Computed values

Q: What does DFT-r2SCAN give for GdLuO<sub>3</sub> (space group Pnma, no. 62)?
A: The largest atomic moment is 6.85 μB, the magnetisation is 0.00 T and the lead of parallel spins over the best other order is -1 meV per magnetic atom.

Task: estimate the r2SCAN+rVV10 result for Ag<sub>7</sub>Sn (space group P-6m2, no. 187).
Answer: shear modulus 31 GPa and Young's modulus 84 GPa

Task: estimate the r2SCAN+U result for VW<sub>7</sub>(P<sub>2</sub>O<sub>7</sub>)<sub>8</sub> (space group P-1, no. 2).
Answer: bulk modulus 61 GPa

Task: estimate the r2SCAN+rVV10 result for a (110) slab of pyrochlore Y<sub>2</sub>Ti<sub>2</sub>O<sub>7</sub>.
Answer: semilocal electron affinity 3.02 eV and semilocal ionisation energy 6.32 eV

Task: estimate the DFT-r2SCAN result for the (011) surface of Hf2ZrAlN (space group Cmcm).
Answer: surface energy 2.08 J/m²

Task: estimate the DFT-r2SCAN result for La<sub>3</sub>Rh<sub>7</sub>Pd<sub>2</sub> (space group R-3m, no. 166).
Answer: elongation of the equilibrium shape 1, flatness of the equilibrium shape 1.03, share of the equilibrium shape on its main form of face 23 %, mean surface energy of the equilibrium shape 1.638 J/m², formation energy of a 5 nm particle -0.370 eV per atom and sphericity of the equilibrium shape 0.98

Task: estimate the derived from HSE06, and from the study of doping limits (r2SCAN, against HSE06's band edges) result for Ga<sub>4</sub>TiO<sub>8</sub> (space group C2/m, no. 12).
Answer: span between the two doping limits 1.91 eV

Q: What does DFT-r2SCAN give for CuBiSbAs (space group P4/mmm, no. 123)?
A: The bulk modulus is 72 GPa.

Task: estimate the r2SCAN+rVV10 result for Cs<sub>2</sub>MnBr<sub>5</sub> (space group P4/mmm, no. 123).
Answer: density 4.06 g/cm³, energy above competing phases 17 meV/atom and cohesive energy 3.11 eV/atom

Task: estimate the DFT-r2SCAN result for RbZn<sub>4</sub>(BO<sub>3</sub>)<sub>3</sub> (space group P2/c, no. 13).
Answer: net moment 0.00 μB per atom

Q: What does DFT-r2SCAN give for La2H4Se (space group P-3m1)?
A: The volume is 15.2 Å³ per atom.

Task: estimate the DFT-HSE06 result for WO3 (space group P21/c).
Answer: computed least direct gap 3.11 eV
Experiment gives WO3 (monoclinic I (γ-WO3), P21/c) a band gap of 2.79 eV (powder, sheet-like crystals, mainly {002} facets).

Task: estimate the DFT-r2SCAN result for Bi<sub>6</sub>O<sub>8</sub>S (space group C2/m, no. 12).
Answer: computed band gap 0.58 eV

Task: estimate the DFT-r2SCAN result for a (021) slab of AgCd<sub>8</sub>In<sub>15</sub>Br<sub>32</sub> (space group Cm, no. 8).
Answer: surface energy 0.13 J/m²

Task: estimate the r2SCAN+U, under hydrostatic pressure result for SrCuF<sub>4</sub> (space group I4/mcm, no. 140).
Answer: bulk modulus under hydrostatic pressure 74 GPa

Q: What does r2SCAN+rVV10 give for LiTmTe<sub>2</sub> (space group P-3m1, no. 164) (remark: 4f moments left out)?
A: The net moment is 0.00 μB per atom.

Q: What does DFT-r2SCAN give for a (112) slab of ScCo<sub>2</sub>GeC (space group Cmcm, no. 63) (non-spin-polarized)?
A: The work function is 4.46 eV.

Q: What does DFT-HSE06 give for TbRhO3 (space group Pnma) (remark: 4f levels left out)?
A: The computed band gap is 2.58 eV.

Task: estimate the DFT-r2SCAN result for a (101) slab of HfFeAl (space group Cmcm, no. 63).
Answer: surface energy 2.22 J/m²

Task: estimate the DFT-PBEsol result for CuGe<sub>2</sub>As<sub>3</sub> (space group Cc, no. 9).
Answer: mean surface energy of the equilibrium shape 0.708 J/m², flatness of the equilibrium shape 1.01, elongation of the equilibrium shape 1.02, sphericity of the equilibrium shape 0.96 and formation energy of a 5 nm particle 0.105 eV per atom

Q: What does r2SCAN+D4 give for As4S5 (space group P21/m)?
A: The energy of a vacancy of S in a face is 0.29 eV.

Task: estimate the DFT-HSE06 result for ordered CaSn<sub>1.875</sub>Si<sub>0.125</sub>O<sub>5</sub> (space group Cm, no. 8).
Answer: energy of formation -2.02 eV per atom

Q: What does r2SCAN+rVV10 give for chalcopyrite AgInSe<sub>2</sub> (space group I-42d, no. 122)?
A: The bulk modulus is 54 GPa.
In the lab, it shows a bulk modulus of 42 GPa (chalcopyrite).

Q: What does DFT-r2SCAN give for the (131) surface of Zr3ON (space group C2/m) (remark: on (131), next to Zr)?
A: The barrier to splitting adsorbed H2 in r2SCAN is 0.27 eV, the transition-state energy for splitting H2 in r2SCAN is -0.15 eV and the energy of H2's fragments side by side in r2SCAN is -1.26 eV.